Task: estimate the r²SCAN+rVV10 result for Ba3SiO5(112) with a SiC(110) [F-43m] overlayer.
Answer: interfacial work of separation 0.866 J m-2, shortest interatomic distance across the interface 1.68 Å and interface dipole (ID) 2.30 eV

Q: What does r²SCAN+rVV10 with HSE06 band edges give for a cubic CdSe(110)/cubic CuI(110) heterostructure?
A: The VBO (film relative to the substrate) is -0.621 eV and the CBO (film relative to the substrate) is -1.79 eV.

Q: What does r²SCAN+rVV10 give for Cs2ZrCl6(110) with a ZnSnAs2(110) overlayer?
A: The interfacial work of separation is 0.129 J m-2, the shortest interatomic distance across the interface is 3.34 Å and the interface dipole (ID) is 0.0773 eV.

Task: estimate the r²SCAN+rVV10 result for Ge(111) with a Ge2As2Te5(0001) overlayer.
Answer: interfacial work of separation 0.982 J m-2, shortest interatomic distance across the interface 3.24 Å and interface dipole (ID) -0.503 eV

Q: What does r²SCAN with HSE06 band edges give for TaB2/AlAs(110) (remark: this method failed a lab check: a barrier's change between two contacts on one III–V crystal; this method failed a lab check: a barrier's change between two nitrides or other such compounds on Si or Ge)?
A: The E_c − E_F at the interface is 0.428 eV and the E_F − E_v at the interface is 1.56 eV.

Q: What does r²SCAN+rVV10 give for P3121 Te(10-10) on P63/mmc WSe2(0001)?
A: The interfacial work of separation is 0.288 J m-2, the shortest interatomic distance across the interface is 3.50 Å and the interface dipole (ID) is -0.0159 eV.

Q: What does r²SCAN+rVV10 with HSE06 band edges give for an IrF3(0001)/BAs(110) heterostructure?
A: The VBO (film relative to the substrate) is -0.855 eV and the CBO (film relative to the substrate) is 0.621 eV.

Task: estimate the r²SCAN result for Rh on ZnS(110).
Answer: specific interfacial energy 1.31 J m-2

Task: estimate the r²SCAN+rVV10 with HSE06 band edges result for a NaCl(100)/DyNiSb(100) heterostructure (remark: 4f levels left out).
Answer: VBO (film relative to the substrate) -5.06 eV and CBO (film relative to the substrate) 1.19 eV

Q: What does r²SCAN+rVV10 with HSE06 band edges give for a SrWO4(001)/Sr2TiO4(001) heterostructure?
A: The VBO (film relative to the substrate) is -0.665 eV and the CBO (film relative to the substrate) is 1.75 eV.

Q: What does r²SCAN+rVV10 with HSE06 band edges give for Fm-3m Na2O(111) on I-42d CuGaSe2(101), fit 2?
A: The VBO (film relative to the substrate) is -0.359 eV and the CBO (film relative to the substrate) is 1.87 eV.

Task: estimate the HSE06 with spin–orbit coupling result for the MgS0.3125Se0.6875/Hg0.375Cd0.625S0.0625Se0.9375 heterojunction grown on InP(001).
Answer: CBO (second layer relative to the first layer) -1.87 eV, VBO (first layer relative to the second layer) -1.13 eV, theoretical band gap E_g of the first layer 3.65 eV and theoretical band gap E_g of the second layer 0.659 eV